Computed values

## Co₃Al (#225), Fe atom occupying a Co lattice site (Fe_Co) (next to 4 Al and 4 Co), 1/24 substitution
r²SCAN results
lattice constant a: 5.663 angstrom
mean distance between the dopant and its 8 nearest neighbours: 2.457 angstrom
relative change in mean atomic volume: 0.384 %

## Ti6PtAu (Pm-3), Zn substituting for Au, 1 in 4
r²SCAN results
lattice constant a: 5.048 angstrom
mean distance between the dopant and its 12 nearest neighbours: 2.829 angstrom
relative change in mean atomic volume: -0.268 %

## Hf₂ZrS₄Se₂ (#1)
r²SCAN+D3(BJ) results
lattice constant a: 3.683 angstrom
b-axis lattice constant: 5.997 angstrom
cell length c: 9.739 angstrom

## Cu3N (Pm-3m), As substituting for Cu, 1 in 24
r²SCAN results
lattice constant a: 3.813 angstrom
mean distance between the dopant and its 2 nearest neighbours: 2.112 angstrom
relative change in mean atomic volume: 1.901 %

## SrPdAgGe₂ (#119), Zn atom occupying a Pd lattice site (Zn_Pd), 1/5 substitution
r²SCAN results
lattice constant a: 4.446 angstrom
cell length c: 10.43 angstrom
mean distance between the dopant and its 4 nearest neighbours: 2.646 angstrom
relative change in mean atomic volume: 0.290 %

## 1T-TaS2 (P-3m1), Mo substituting for Ta, 1 in 9
r²SCAN+D3(BJ) results
lattice constant a: 3.357 angstrom
cell length c: 5.954 angstrom
relative change in mean atomic volume: 0.104 %

## InGa₇Se₅S₃ (#1), Br atom occupying a S lattice site (Br_S) (site 3 of 3), 1/6 substitution
r²SCAN+D3(BJ) results
lattice constant a: 3.724 angstrom
b-axis lattice constant: 6.465 angstrom
cell length c: 16.54 angstrom
mean distance between the dopant and its 3 nearest neighbours: 2.862 angstrom
relative change in mean atomic volume: 1.030 %

## SrGa6 (P4/mmm), Si substituting for Ga (3-fold site), 1 in 24
r²SCAN results
lattice constant a: 4.345 angstrom
cell length c: 7.710 angstrom
mean distance between the dopant and its 3 nearest neighbours: 2.483 angstrom
relative change in mean atomic volume: -0.378 %

## Hg₃ZnSe₂Te₂ (#6)
r²SCAN results
lattice constant a: 7.678 angstrom
b-axis lattice constant: 4.402 angstrom
cell length c: 7.713 angstrom

## chalcopyrite AgInS₂ (#122), Rh atom occupying an Ag lattice site (Rh_Ag), 12.5% Rh substitution
r²SCAN results
lattice constant a: 5.885 angstrom
cell length c: 11.26 angstrom
mean distance between the dopant and its 4 nearest neighbours: 2.395 angstrom
relative change in mean atomic volume: -0.991 %

## Ru5Co (P-3m1), Ni substituting for Co, 25% Ni
GGA-PBEsol results
lattice constant a: 2.673 angstrom
cell length c: 25.02 angstrom
mean distance between the dopant and its 12 nearest neighbours: 2.614 angstrom
relative change in mean atomic volume: 0.110 %

## VNi₂Zn (#123), Cd atom occupying a Zn lattice site (Cd_Zn), 1/8 substitution
r²SCAN results
lattice constant a: 2.578 angstrom
cell length c: 7.092 angstrom
mean distance between the dopant and its 12 nearest neighbours: 2.606 angstrom
relative change in mean atomic volume: 1.791 %